Calculated properties

With MGGAC, we obtain for LiBiOSe (space group P4/nmm) (remark: doubtful) a harmonic mean of the directional hole effective masses of 0.940 m_0.
Calculations on CO2 (carbon dioxide) (space group #205) (at p = 4 GPa) with LDA (remark: doubtful) yield a harmonic mean of the directional hole effective masses of 2.826 m_0.
With r2SCAN+D3(BJ), we obtain for CH2ClI (space group #33) (+1% (001) biaxial strain) a harmonic mean of the directional hole effective masses of 2.800 m_0.
With PBEsol, we obtain for Mg2ZrTiN4 (space group P2/m) a harmonic mean of the directional hole effective masses of 0.440 m_0.